DFT results

We ran PBEsol+SOC on the (110) surface plane of CsMoO3 in P21/m (8.0 Å thick film) and found that its ionization potential (IP) is 3.29 eV.

We ran HSEsol+SOC on the (100) surface plane of CaTi2WO8 in C2/m (10.5 Å thick film) and found that its ionization potential (IP) is 7.86 eV.

We ran HSE06 on the (110) surface plane of BaSn2O3 in C2/c (15.0 Å thick film) and found that its ionization potential (IP) is 4.64 eV.

When the (110) surface of Ga2GeTe in I-42d (12.6 Å film) is calculated with PBEsol, the ionization potential (IP) is 4.58 eV.

We ran HSE06@PBE on the (100) surface of Ga5P3As2 in C2 (4.4 Å film) and found that its ionization potential (IP) is 5.01 eV.

When an atomically thin sheet of Hf2SSe3 in Pmn21 (2-layer slab) is calculated with optB88-vdW (remark: doubtful), the ionization potential (IP) is 5.82 eV.

When the (10-10) surface plane of Ge2Si in P-3m1 (film thickness: 6.8 Å, termination: H) is calculated with HSE06, the ionization potential (IP) is 5.13 eV.

When a (100) film of Na2Tl3Br5 (about 13 Å thick (on the ordered crystal's own axes)) is calculated with TASK, the ionization potential (IP) is 5.97 eV.

We ran TASK on the (11-20) surface plane of Ba2SrSb2 in P-3m1 (8.6 Å thick film) and found that its ionization potential (IP) is 2.84 eV.

When an atomically thin sheet of W2Mo3S9Se in Cm (1-layer) is calculated with r2SCAN (remark: doubtful), the ionization potential (IP) is 5.89 eV.

When an atomically thin sheet of GeGaSbSe in P3m1 (1-layer) is calculated with HSE06+D3, the ionization potential (IP) is 5.17 eV.

When the (11-20) surface of InGa2B2P5 in R3m (3.6 Å film) is calculated with PBEsol, the ionization potential (IP) is 5.58 eV.

When a (010)-oriented film of CdNiF4 (~10 Å slab cut parallel to the {110} planes of the tetragonal parent structure) is calculated with HSEsol, the ionization potential (IP) is 8.52 eV.

We ran HSE06 on the (10-10) surface of Na3Sr3Sb2Bi in P-62m (7.1 Å film) and found that its ionization potential (IP) is 3.21 eV.

We ran N12 on the (11-20) surface plane of Cd3HgS2Se2 in R3m (10.5 Å thick film) and found that its ionization potential (IP) is 5.51 eV.

We ran LDA on the (11-20) surface plane of ScAgTe2 in R3m (6.3 Å thick film) and found that its ionization potential (IP) is 5.51 eV.